First-principles data

Task: estimate the mBEEF result for Ba2PtNiO6 (R-3) (on the lattice of Sr2PtNiO6).
Answer: magnetization M 0.15 μB per atom

Task: estimate the PBEsol result for Mo3InO9 (P6mm) (+2.4% uniaxial strain along [0001]).
Answer: magnetization M 0.06 μB per atom

Task: estimate the LDA result for rhombohedral Mn2 Ni1 Pd1 Sb2 (R3m, no. 160).
Answer: magnetization M 1.33 μB per atom

Q: What does vdW-DF-cx give for orthorhombic Au1 Co2 Zr2 (Immm, no. 71)?
A: The magnetization M is 0.08 μB per atom.